With PBEsol+U, we obtain for GdOs2Si2 in I4/mmm, tetragonal a calculated band-gap energy of 0.00 eV.
With GGA-PBEsol, we obtain for CuGaC in F-43m a length of lattice vector a of 5.105 angstrom, a calculated density of 7.255 g cm⁻³ and a nearest-neighbor distance averaged over all atoms of 2.210 angstrom.
With PET-MAD-S 1.6 (machine-learned potential), we obtain for BiSbSe4 in P-6m2, hexagonal (remark: doubtful: it includes the strain energy of another functional's geometry) a ΔE_f of 0.00 eV atom⁻¹.
Calculations on ordered MoSe0.5Te1.5 in P3m1, trigonal with rVV10 yield a C33 of 51.68 GPa, a C44 of 15.36 GPa and a Hill-averaged Poisson ratio of 0.234.
Calculations on TaSe2 (tantalum diselenide) in R-3m, rhombohedral with vdW-DF2 yield a ΔE_f of -0.72 eV atom⁻¹.
With GGA-PBEsol, we obtain for EuTe (europium telluride) in Fm-3m, cubic (uniaxial strain ∥ [111]: +2%, transverse dimensions constant) (remark: doubtful) an electronic DOS in a window of about ±0.2 eV centered on the Fermi energy of 0.716 states/eV per atom and a spin polarisation of the electronic states near the Fermi level of 83.91 %.
With LAK, we obtain for YGaO3 in R-3c, rhombohedral a directionally averaged hole effective mass (harmonic mean) of 1.348 m_0.
With GGA-PBE, we obtain for K6TaNbSe16 in C2, monoclinic ((001) in-plane biaxial strain of +2%) a largest Nb–ligand distance in the first coordination shell of 2.684 angstrom and an ε_⊥ (normal to the (001) plane) of -2.374 %.